We ran r2SCAN meta-GGA on ordered Hf0.25Ti0.75As [P3m1] and found that its average QTAIM charge of Hf is 1.69 e, its average QTAIM charge of Ti is 1.45 e and its average QTAIM charge of As is -1.51 e.

When Sc3GaO6 [R-3] is calculated with r2SCAN meta-GGA, the average QTAIM charge of Sc is 2.10 e, the average QTAIM charge of Ga is 2.00 e and the average QTAIM charge of O is -1.38 e.

We ran r²SCAN+rVV10 on Fr2Te5 [C2/m] and found that its average QTAIM charge of Fr is 0.77 e and its average QTAIM charge of Te is -0.31 e.

When CrAu14Zn [Amm2] is calculated with r2SCAN meta-GGA, the average QTAIM charge of Cr is 0.97 e, the average QTAIM charge of Au is -0.11 e and the average QTAIM charge of Zn is 0.59 e.

We ran r2SCAN meta-GGA on BaErF5 [C2/c] and found that its average QTAIM charge of Ba is 1.74 e, its average QTAIM charge of Er is 2.38 e and its average QTAIM charge of F is -0.82 e.

We ran r²SCAN+rVV10 on RbAgZn2Cl6 [C2/c] and found that its average QTAIM charge of Rb is 0.88 e, its average QTAIM charge of Ag is 0.61 e, its average QTAIM charge of Zn is 1.18 e and its average QTAIM charge of Cl is -0.64 e.

When Rb3PaPo4 [Cmmm] is calculated with r²SCAN+rVV10, the average QTAIM charge of Rb is 0.76 e, the average QTAIM charge of Pa is 1.81 e and the average QTAIM charge of Po is -1.02 e.

When C16H12ClFO2S [P-1] is calculated with r²SCAN+rVV10, the average QTAIM charge of C is 0.07 e, the average QTAIM charge of H is 0.07 e, the average QTAIM charge of O is -1.24 e, the average QTAIM charge of S is 1.38 e, the average QTAIM charge of Cl is -0.25 e and the average QTAIM charge of F is -0.70 e.

We ran r²SCAN+rVV10 on C20H16Br2 [P-1] and found that its average QTAIM charge of C is -0.03 e, its average QTAIM charge of H is 0.06 e and its average QTAIM charge of Br is -0.20 e.

We ran r2SCAN meta-GGA on Li4Sr3As2P2 [Immm] and found that its average QTAIM charge of Li is 0.86 e, its average QTAIM charge of Sr is 1.39 e, its average QTAIM charge of As is -2.29 e and its average QTAIM charge of P is -1.49 e.

When LaAg2GaSn [P4/nmm] is calculated with r2SCAN meta-GGA, the average QTAIM charge of La is 1.55 e, the average QTAIM charge of Ag is -0.60 e, the average QTAIM charge of Ga is -0.05 e and the average QTAIM charge of Sn is -0.30 e.

We ran r2SCAN meta-GGA on CaLaCuAg [F-43m] and found that its average QTAIM charge of Ca is 1.31 e, its average QTAIM charge of La is 1.26 e, its average QTAIM charge of Cu is -1.22 e and its average QTAIM charge of Ag is -1.35 e.

We ran r2SCAN meta-GGA on UCu2Ge2 [I4/mmm] and found that its average QTAIM charge of U is 1.52 e, its average QTAIM charge of Cu is -0.14 e and its average QTAIM charge of Ge is -0.62 e.

When SrNiRh [Imma] is calculated with r2SCAN meta-GGA, the average QTAIM charge of Sr is 1.24 e, the average QTAIM charge of Ni is -0.36 e and the average QTAIM charge of Rh is -0.88 e.

We ran r2SCAN meta-GGA on BaAgZn2 [R3m] and found that its average QTAIM charge of Ba is 1.19 e, its average QTAIM charge of Ag is -0.71 e and its average QTAIM charge of Zn is -0.24 e.

We ran r2SCAN meta-GGA on Ca2PtGe [Amm2] and found that its average QTAIM charge of Ca is 1.38 e, its average QTAIM charge of Pt is -1.77 e and its average QTAIM charge of Ge is -0.99 e.

We ran r2SCAN meta-GGA on Nb6P2N [C2/m] and found that its average QTAIM charge of Nb is 0.82 e, its average QTAIM charge of P is -1.60 e and its average QTAIM charge of N is -1.74 e.

When Pr2USe5 [Pnma] is calculated with r²SCAN+rVV10, the average QTAIM charge of Pr is 1.88 e, the average QTAIM charge of U is 1.98 e and the average QTAIM charge of Se is -1.15 e.

When Y2Zn4GaAl3 [P-4m2] is calculated with r2SCAN meta-GGA, the average QTAIM charge of Y is 1.62 e, the average QTAIM charge of Zn is -1.29 e, the average QTAIM charge of Ga is -0.49 e and the average QTAIM charge of Al is 0.80 e.

We ran r²SCAN+rVV10 on β-RhBi2 and found that its average QTAIM charge of Rh is -0.60 e and its average QTAIM charge of Bi is 0.30 e.

We ran r²SCAN+U on Zn2WO4 [C2/c] and found that its average QTAIM charge of Zn is 0.78 e, its average QTAIM charge of W is 3.12 e and its average QTAIM charge of O is -1.17 e.

We ran r2SCAN meta-GGA on RbPdPu2S4 [Cmcm] and found that its average QTAIM charge of Rb is 0.81 e, its average QTAIM charge of Pd is 0.05 e, its average QTAIM charge of Pu is 1.81 e and its average QTAIM charge of S is -1.12 e.

When Mg3GeN [Pm-3m] is calculated with r2SCAN meta-GGA, the average QTAIM charge of Mg is 1.65 e, the average QTAIM charge of Ge is -2.40 e and the average QTAIM charge of N is -2.54 e.

We ran r²SCAN+rVV10 on Na2HgSe2 [I4/mmm] and found that its average QTAIM charge of Na is 0.85 e, its average QTAIM charge of Hg is 0.23 e and its average QTAIM charge of Se is -0.97 e.